single-silanol-terminated (101) surface of α-cristobalite SiO₂ with a hydroxyl density of 4.9 nm⁻², etch step (*O)3SiH + HCl(g) → (*O)2SiHCl + *OH (HCl breaking the Si-O back bond), simulation box with 1.63 nm² in-plane area / r2SCAN+rVV10 / pre-reaction highest occupied energy level of the slab with respect to vacuum -8.08 eV / vacuum-referenced lowest unoccupied eigenvalue of the slab prior to the step -1.38 eV / outward dipole moment of the cell at the TS relative to the unreacted surface -0.24 e Å
Si(110) with a monolayer of H (one on each outermost Si atom), etch step (*Si)(*SiH)2SiH + F2(g) → (*SiH)2SiHF + *SiF (F2 breaking the Si-Si back bond), simulation box with 1.25 nm² in-plane area / r2SCAN+rVV10 (remark: its k-points omit Γ, so the gap may be too wide) / pre-reaction highest occupied energy level of the slab with respect to vacuum -5.31 eV / vacuum-referenced lowest unoccupied eigenvalue of the slab prior to the step -3.23 eV / top of the slab's occupied states relative to vacuum at the end of the step, with any evolved gas removed -5.55 eV / lowest unoccupied eigenvalue of the reacted slab, referenced to the vacuum level, with no gas-phase products present -3.47 eV